RuCp adsorbed on Ru(10-15); r²SCAN+rVV10//rev-vdW-DF2 (remark: the same calculation in rev-vdW-DF2 missed its lab check); formation energy (against Ru(s), CH4(g) and H2(g)): 3.86 eV
the Mo vacancy on bcc Mo(110), in a larger cell of 126 sites, ideal cut; DFT-r2SCAN (remark: not checked against measurements); formation energy (against the bulk): 1.55 eV
F on O's site in amorphous InGaZnO4 of low density (4.75 g/cm³), at an O site originally bonded to Ga at 1.84 Å, Ga at 2.02 Å, In at 2.25 Å, Zn at 2.35 Å, Fermi level at the conduction band minimum, against ½F2 and ½O2; DFT-HSE06 (remark: a learned potential made the glass; not checked against measurements; one site in one model; includes a lasting rearrangement of the glass); formation energy (charge -1): 0.27 eV